When P-4m2 InAlP₂ with 3.4×10²⁰ Mg atoms/cm³ occupying 3.12% of the Al positions (ordered alloy phase, periodic dopants in the neutral charge state, undoped r2SCAN lattice vectors, spin-orbit effects omitted) is calculated with TASK on r²SCAN geometries (remark: not checked against measurements), the undoped-host energy of the Γ–Z conduction valley 0.21 of the way from Γ toward Z, measured from the CBM is 0.109 eV, the doping-induced change in the energy of the electron valley at 0.21 along the Γ→Z line above the conduction band edge is 0.000 eV, the ER − Ec in the undoped host is 0.103 eV and the Δ(ER − E_CBM) of the conduction valley at R on doping is -0.008 eV.